Simulation summary

hybrid DFT (HSE06) gives the Fe$_{2}$HfF$_{8}$ (110) surface [I$\bar{4}$2m, tetragonal] (3.5 Å film) a surface formation energy of 0.74 J m⁻².

hybrid DFT (HSE06) predicts that the Cu$_{2}$NiAsS$_{4}$ (100) surface [I$\bar{4}$2m, tetragonal] (7.8 Å film) (remark: doubtful: it includes the strain energy of another functional's geometry) has a surface formation energy of 0.32 J m⁻².

PET-OMat-S (machine-learned potential) predicts that the Y$_{5}$Cu$_{4}$Al (110) surface [P4/mmm, tetragonal] (4.9 Å film) has a surface formation energy of 0.86 J m⁻².

HSEsol gives the Rh$_{4}$Ni (101) surface [I4/m, tetragonal] (9.4 Å film) (remark: doubtful: it includes the strain energy of another functional's geometry) a surface formation energy of 2.89 J m⁻².

PET-OMat-S (machine-learned potential) gives the YNbSi (100) surface [P4/nmm, tetragonal] (13.9 Å film) a surface formation energy of 1.68 J m⁻².

DFT (PBEsol) predicts that the (001) surface of GdS2 [P21/c] (3.9 Å film) has a surface formation energy of 0.58 J m⁻².

DFT (LDA) gives the Y$_{2}$ZnIn (110) surface [Fm$\bar{3}$m, cubic] (12.8 Å film) (remark: doubtful: it includes the strain energy of another functional's geometry) a surface formation energy of 1.21 J m⁻².

r²SCAN+SOC predicts that the (11-20) surface of CuTiGe [P63mc] (6.1 Å film) (remark: doubtful: it includes the strain energy of another functional's geometry) has a surface formation energy of 1.75 J m⁻².

hybrid DFT (HSE06) predicts that the Au$_{2}$Al (001) surface [Pnma, orthorhombic] (13.3 Å film) (remark: doubtful: it includes the strain energy of another functional's geometry) has a surface formation energy of 1.24 J m⁻².

SOGGA predicts that the (100) surface of MoAl [P4/nmm] (8.0 Å film) has a surface formation energy of 2.93 J m⁻².

SevenNet-l3i5 (machine-learned potential) predicts that the Pb$_{3}$SSe$_{2}$ (010) surface [C2/c, monoclinic] (12.8 Å film) has a surface formation energy of 0.25 J m⁻².

WC predicts that the (11-20) surface of Ti4BiN2S [P-6m2] (4.8 Å film) (remark: doubtful: it includes the strain energy of another functional's geometry) has a surface formation energy of 1.69 J m⁻².

r²SCAN+rVV10+SOC predicts that the (11-20) surface of ScAgTe2 [R3m] (8.4 Å film) (remark: doubtful: it includes the strain energy of another functional's geometry) has a surface formation energy of 0.50 J m⁻².

AM05 predicts that the (010) surface of Cs2In2As2O [C2/m] (10.8 Å film) (remark: doubtful: it includes the strain energy of another functional's geometry) has a surface formation energy of 0.45 J m⁻².

MACE-MPA-0 (machine-learned potential) predicts that the Nb$_{4}$VGa$_{3}$ (101) surface [I4/mcm, tetragonal] (11.1 Å film) has a surface formation energy of 1.88 J m⁻².

DFT (PBEsol) predicts that the MgYNi$_{2}$Si$_{2}$ (10$\bar{1}$0) surface [P$\bar{3}$m1, trigonal] (7.0 Å film) has a surface formation energy of 2.14 J m⁻².

hybrid DFT (HSE06) gives the (010) surface of Li2PbO3 [C2/c] (4.6 Å film) a surface formation energy of 1.49 J m⁻².

rev-vdW-DF2 gives the Mg$_{3}$Zr$_{4}$ (0001) surface [P6$_{3}$/m, hexagonal] (12.4 Å film) (remark: doubtful: it includes the strain energy of another functional's geometry) a surface formation energy of 1.36 J m⁻².

hybrid DFT (HSE06) gives the ZnTe (100) surface [Pmmn, orthorhombic] (8.6 Å film) (remark: doubtful: it includes the strain energy of another functional's geometry) a surface formation energy of 0.23 J m⁻². Measurements on ZnTe (F-43m) find a surface energy of 0.56 J/m² ((110) face, fracture energy, fracture experiments).

DFT (r2SCAN) gives the Pd$_{8}$Au$_{3}$ (100) surface [C2/m, monoclinic] (8.5 Å film) a surface formation energy of 1.69 J m⁻².

N12 gives the YNi$_{2}$CuGa$_{4}$ (10$\bar{1}$0) surface [R$\bar{3}$m, rhombohedral] (3.5 Å film) (remark: doubtful: it includes the strain energy of another functional's geometry) a surface formation energy of 1.60 J m⁻².

DFT (PBEsol) gives the SrS$_{2}$ (010) surface [C2/c, monoclinic] (11.2 Å film) a surface formation energy of 0.76 J m⁻².

DFT (PBEsol) gives the (110) surface of VMo4Ir5 [P4/mmm] (5.8 Å film) a surface formation energy of 3.54 J m⁻².

DFT (r2SCAN) predicts that the (010) surface of Ti2Pt3 [Cmcm] (9.5 Å film) has a surface formation energy of 1.66 J m⁻².